First-principles data

compound; symmetry; case; theory; remark; result
Si2GeSn; Ama2; -; PET-OMAD-S (machine-learned potential); -; heat of formation 0.14 eV/atom
F1 In1 O4 W1; C2/m; -; GGA-PBEsol; -; "calculated largest gap near E_F 4.336 eV; calculated electronic gap between occupied and empty levels 4.336 eV"
Al5 Co2 Ir2 Ni1; -; film with its surfaces parallel to the (110) planes, about 8 Å thick ({101} on the underlying tetragonal axes), with Ag for the outermost Al; GGA-PBEsol; -; "mean distance to the closest neighbouring atom 2.450 Å; thickness between the outermost atoms 7.808 Å; substituent–host nearest-neighbor distance in the film 2.575 Å"
MgRhIn2; Cmcm; (001) surface, 4.2 Å film; HSEsol; doubtful; DOS within ~0.2 eV of E_F 0.785 states/eV per atom
V2AlN; P63/mmc; neutral Al vacancy, 32-atom cell, from the pure elements; MS-B86bl; doubtful: it includes the strain energy of another functional's geometry; formation energy 2.61 eV
Al4 C6 Hf2 Nb1; R-3m; -; r²SCAN; -; DOS within ~0.4 eV of E_F 0.174 states/eV per atom
Hg2 S3 Zn1; Cmc21; (100) face, 18.1 Å film; HSE; -; ionisation energy 6.28 eV
Pt7 Si2 Zn1; I4/mmm; -; HSE12; -; DOS within ~0.4 eV of E_F 0.268 states/eV per atom
Cu4ZnAl3; Pmma; -; rMS-RPBEl; -; DOS within ~0.4 eV of E_F 0.201 states/eV per atom
Fe1 Ta3 W2; P4/mmm; Cu_Fe, 1 in 4; r²SCAN; -; "a-axis lattice constant 3.203 Å; c-axis length 9.433 Å; mean dopant-site bond length (CN = 8) 2.726 Å; relative change in volume per atom 0.315 %"
Ag1 Ga1 Pd2; -; film with its surfaces parallel to the (110) planes, about 8 Å thick, with Cd for the outermost Ag; BEEF-vdW; -; DOS within ~0.2 eV of E_F 0.368 states/eV per atom
CsCl-type VRu; -; (110) face, 10.5 Å film; GGA-PBEsol; -; work function Φ 4.75 eV
As1 Sb1 Y2; P63/mmc; -; GGA-PBEsol; -; min. optical phonon freq. at Γ (imag. as negative) 71.23 cm⁻¹
Al8 Co1 Cu2; C2/m; (001) face, 5.0 Å film; r²SCAN; -; specific surface energy 1.11 J m-2
C13 F2 Hf3 Mo3 Zr9; P1; far pair; GGA-PBEsol; doubtful: the cell, or its vacuum, may be too small for this result; E_int of the pair (< 0 for attraction) -0.514 eV
Mn1 Pd6 Sb1; P4/mmm; -; TASK; -; net magnetic moment μ 0.63 μB/atom